Computed values

Q: What does B2GP-PLYP-D3(BJ)//ωB97X-D3(BJ) give for the gas-phase dissociation IrMe(CO) → IrMe + CO (remark: not checked against measurements; includes a large, rough spin-orbit shift)?
A: The bond dissociation energy at 0 K is 2.50 eV.